First-principles data

Formula	Space group	Case	Theory	Result
HgSnAs2	I-42d, no. 122	temperature: 300, mass of: Hg, mass: 65.4	Boltzmann equation in r2SCAN+rVV10, with Hg's mass set to 65.4	mean relative phonon linewidth at room temperature (BTE, r2SCAN, one element's mass changed) 3.70 %; wave-like tunneling fraction of the lattice thermal conductivity at room temperature from the Boltzmann transport equation in r2SCAN with the mass of one element altered 8.26 %; four-phonon contribution to the total scattering rate of heat-carrying phonons at room temperature with one element's mass modified (BTE, r2SCAN) 39.2 %; κ-weighted median phonon MFP at room temperature with mass substitution on one element (Boltzmann transport, r2SCAN meta-GGA) 13.3 nm
Sc2SiS	I41/amd	temperature: 300, grain: 20, mass of: Si, mass: 128.0	Boltzmann equation in r2SCAN+rVV10, with Si's mass set to 128	mean relative phonon linewidth at room temperature (BTE, r2SCAN, one element's mass changed) 0.51 %; wave-like tunneling fraction of the lattice thermal conductivity at room temperature from the Boltzmann transport equation in r2SCAN with the mass of one element altered 0.87 %; four-phonon contribution to the total scattering rate of heat-carrying phonons at room temperature with one element's mass modified (BTE, r2SCAN) 6.2 %; κ-weighted median phonon MFP at room temperature with mass substitution on one element (Boltzmann transport, r2SCAN meta-GGA) 63.3 nm
In2Zr3Te6	C2/m	temperature: 300, mass of: In, mass: 12.0	Boltzmann equation in r2SCAN, with In's mass set to 12	mean relative phonon linewidth at room temperature (BTE, r2SCAN, one element's mass changed) 6.36 %; wave-like tunneling fraction of the lattice thermal conductivity at room temperature from the Boltzmann transport equation in r2SCAN with the mass of one element altered 18.89 %; four-phonon contribution to the total scattering rate of heat-carrying phonons at room temperature with one element's mass modified (BTE, r2SCAN) 11.0 %; κ-weighted median phonon MFP at room temperature with mass substitution on one element (Boltzmann transport, r2SCAN meta-GGA) 7.2 nm
Cu6ZnFe2Ge3S12	I-4, no. 82	temperature: 300, mass of: Ge, mass: 118.7	Boltzmann equation in r2SCAN, with Ge's mass set to 118.7	mean relative phonon linewidth at room temperature (BTE, r2SCAN, one element's mass changed) 2.43 %; four-phonon contribution to the total scattering rate of heat-carrying phonons at room temperature with one element's mass modified (BTE, r2SCAN) 13.9 %; κ-weighted median phonon MFP at room temperature with mass substitution on one element (Boltzmann transport, r2SCAN meta-GGA) 170.9 nm
orthorhombic yttrium chromite	-	temperature: 300, grain: 20, mass of: Y, mass: 20.0	Boltzmann equation in r2SCAN, with Y's mass set to 20	mean relative phonon linewidth at room temperature (BTE, r2SCAN, one element's mass changed) 1.04 %; wave-like tunneling fraction of the lattice thermal conductivity at room temperature from the Boltzmann transport equation in r2SCAN with the mass of one element altered 5.03 %; four-phonon contribution to the total scattering rate of heat-carrying phonons at room temperature with one element's mass modified (BTE, r2SCAN) 6.7 %; κ-weighted median phonon MFP at room temperature with mass substitution on one element (Boltzmann transport, r2SCAN meta-GGA) 33.5 nm
chalcopyrite AgGaSe2	I-42d	temperature: 300, mass of: Ag, mass: 7.0	Boltzmann equation in r2SCAN+rVV10, with Ag's mass set to 7	mean relative phonon linewidth at room temperature (BTE, r2SCAN, one element's mass changed) 10.55 %
K3Nb8O21	P63/mcm, no. 193	temperature: 300, mass of: K, mass: 1.0	Boltzmann equation in r2SCAN, with K's mass set to 1	mean relative phonon linewidth at room temperature (BTE, r2SCAN, one element's mass changed) 6.13 %; wave-like tunneling fraction of the lattice thermal conductivity at room temperature from the Boltzmann transport equation in r2SCAN with the mass of one element altered 37.55 %; four-phonon contribution to the total scattering rate of heat-carrying phonons at room temperature with one element's mass modified (BTE, r2SCAN) 14.6 %; κ-weighted median phonon MFP at room temperature with mass substitution on one element (Boltzmann transport, r2SCAN meta-GGA) 22.2 nm
Ac2MnO5	Pnma	temperature: 300, mass of: Mn, mass: 192.2	Boltzmann equation in r2SCAN, with Mn's mass set to 192.2	mean relative phonon linewidth at room temperature (BTE, r2SCAN, one element's mass changed) 3.41 %; wave-like tunneling fraction of the lattice thermal conductivity at room temperature from the Boltzmann transport equation in r2SCAN with the mass of one element altered 24.89 %; four-phonon contribution to the total scattering rate of heat-carrying phonons at room temperature with one element's mass modified (BTE, r2SCAN) 8.5 %; κ-weighted median phonon MFP at room temperature with mass substitution on one element (Boltzmann transport, r2SCAN meta-GGA) 12.4 nm
Sc2MnH6	Fm-3m, no. 225	temperature: 300, mass of: H, mass: 16.0	Boltzmann equation in r2SCAN, with H's mass set to 16	mean relative phonon linewidth at room temperature (BTE, r2SCAN, one element's mass changed) 3.90 %; wave-like tunneling fraction of the lattice thermal conductivity at room temperature from the Boltzmann transport equation in r2SCAN with the mass of one element altered 10.00 %; four-phonon contribution to the total scattering rate of heat-carrying phonons at room temperature with one element's mass modified (BTE, r2SCAN) 26.0 %; κ-weighted median phonon MFP at room temperature with mass substitution on one element (Boltzmann transport, r2SCAN meta-GGA) 7.4 nm
Si2Se	Cmcm, no. 63	temperature: 300, mass of: Se, mass: 200.6	Boltzmann equation in r2SCAN+rVV10, with Se's mass set to 200.6	mean relative phonon linewidth at room temperature (BTE, r2SCAN, one element's mass changed) 0.67 %; wave-like tunneling fraction of the lattice thermal conductivity at room temperature from the Boltzmann transport equation in r2SCAN with the mass of one element altered 0.30 %; four-phonon contribution to the total scattering rate of heat-carrying phonons at room temperature with one element's mass modified (BTE, r2SCAN) 11.5 %; κ-weighted median phonon MFP at room temperature with mass substitution on one element (Boltzmann transport, r2SCAN meta-GGA) 39.8 nm
ilmenite-type manganese metastannate	-	temperature: 300, mass of: Sn, mass: 47.9	Boltzmann equation in r2SCAN, with Sn's mass set to 47.9	mean relative phonon linewidth at room temperature (BTE, r2SCAN, one element's mass changed) 2.00 %; wave-like tunneling fraction of the lattice thermal conductivity at room temperature from the Boltzmann transport equation in r2SCAN with the mass of one element altered 4.75 %; four-phonon contribution to the total scattering rate of heat-carrying phonons at room temperature with one element's mass modified (BTE, r2SCAN) 7.8 %; κ-weighted median phonon MFP at room temperature with mass substitution on one element (Boltzmann transport, r2SCAN meta-GGA) 46.3 nm
Cr2F5 (chromium(II,III) fluoride)	C2/c, no. 15	temperature: 300, mass of: F, mass: 1.0	Boltzmann equation in r2SCAN, with F's mass set to 1	mean relative phonon linewidth at room temperature (BTE, r2SCAN, one element's mass changed) 2.35 %; wave-like tunneling fraction of the lattice thermal conductivity at room temperature from the Boltzmann transport equation in r2SCAN with the mass of one element altered 2.08 %; four-phonon contribution to the total scattering rate of heat-carrying phonons at room temperature with one element's mass modified (BTE, r2SCAN) 17.9 %; κ-weighted median phonon MFP at room temperature with mass substitution on one element (Boltzmann transport, r2SCAN meta-GGA) 36.0 nm